First-principles data

Task: estimate the r2SCAN meta-GGA result for the Se_P defect (site 5 of 5) in Al₆P₅Sb (space group P3m1, No. 156) (substituted fraction x = 1/15).
Answer: substitution energy 0.78 eV

Q: What does r2SCAN meta-GGA give for the Sb_S defect (site 1 of 3) in Zn₄Cd₂S₃Se₃ (space group P3m1, No. 156) (substituted fraction x = 1/12)?
A: The substitution energy is 2.63 eV.

Q: What does DFT (PBEsol) give for the Si_C defect in B1 TiC (substituted fraction x = 1/27)?
A: The substitution energy is 3.04 eV.

Q: What does r2SCAN meta-GGA give for the Ga_Al defect in AlInB₄N₆ (space group P3m1, No. 156) (substituted fraction x = 1/4)?
A: The substitution energy is 2.12 eV.

Task: estimate the PET-OMat-S+D3(BJ) (machine-learned potential) result for the Ge_P defect in MgP₂H₁₀O₁₀ (space group P1̄, No. 2) (substituted fraction x = 1/4).
Answer: substitution energy 2.92 eV

Q: What does r2SCAN+D3(BJ)-ATM+SOC give for the Ta_Nb defect (15-fold site) in Cu₃Nb₄ (space group Cmmm, No. 65) (substituted fraction x = 1/16) (remark: doubtful: it includes the strain energy of another functional's geometry)?
A: The substitution energy is -0.05 eV.

Task: estimate the PET-OMAD-S (machine-learned potential) result for the Pt_Hg defect in Mo₂Hg₂O₇ (space group P2/c, No. 13) (substituted fraction x = 1/8).
Answer: substitution energy 1.38 eV

Q: What does r2SCAN meta-GGA give for Li substituting for Ag in Ag2CuSbSe4 (space group I-42m) (1 in 8)?
A: The substitution energy is -1.98 eV.

Task: estimate the DFT (PBEsol) result for the Au_Ag defect (site 1 of 2) in Zn₁₂Ag₃Ti (space group P4/mmm, No. 123) (substituted fraction x = 1/6).
Answer: substitution energy -0.40 eV

Task: estimate the r2SCAN+rVV10 result for a rhenium dopant on a tin site in alpha-tin(II) sulfide (space group Pnma) (1 in 16).
Answer: substitution energy 3.66 eV

Task: estimate the r2SCAN meta-GGA result for the N_O defect (next to 2 Al, 1 Fe and 1 Mg) in AlFeMgO₄ (space group Imma, No. 74) (substituted fraction x = 1/16).
Answer: substitution energy 5.01 eV

Task: estimate the r2SCAN meta-GGA result for the W_Cu defect (4-fold site) in Cu₄O₃ (space group I4₁/amd, No. 141) (substituted fraction x = 1/16).
Answer: substitution energy -0.11 eV

Q: What does HSE06 hybrid DFT give for Ba substituting for La (12-fold site) in La2Sn5 (space group P2/m) (1 in 8) (remark: doubtful)?
A: The substitution energy is 1.13 eV.

Q: What does r2SCAN-L give for the Zn_Al defect in AlAg₄Mg₃ (space group R3̄m, No. 166) (substituted fraction x = 1/4) (remark: doubtful: it includes the strain energy of another functional's geometry)?
A: The substitution energy is 0.07 eV.

Task: estimate the SevenNet-l3i5 (machine-learned potential) result for Se substituting for Te (site 3 of 5) in TlGe3SbTe5 (space group Cm) (1 in 15).
Answer: substitution energy -0.17 eV

Task: estimate the PET-OMat-S (machine-learned potential) result for the Sc_Y defect in Al₆GaYN₈ (space group P4̄2m, No. 111) (substituted fraction x = 1/4).
Answer: substitution energy -1.08 eV